Simulation summary

1. the gas-phase reaction cyclo[C(CHCHO)CHCHCHCH] → cyclo[C(CHCO)CHCHCHCH] + H: r2SCAN-D4//PBE0-D3(BJ) reaction enthalpy at 298 K 282.9 kJ/mol
2. AlN(0001) with 75% F coverage relative to the top-layer Al sites, surface Al atom (bonded to 3 N, and to F of the adsorbate; 1.8 Å below the adsorbate-free surface's top heavy atom; one of 2 alike) beside intact adsorbed WF6, coverage 1.00 × 10¹⁴ cm⁻²: r2SCAN ΔSCF on r2SCAN+rVV10 geometries (remark: its lab check passed, but had no case like this; the slab has an unscreened polarization field; the slab's own field lowers the top's lines by roughly 0.55 eV against the substrate's; a bond of the surface opens) core-level Al 2p3/2 binding-energy shift (relative to the substrate's own line) 0.50 eV, initial-state part of the Al 2p3/2 shift (relative to the substrate's own line) 0.22 eV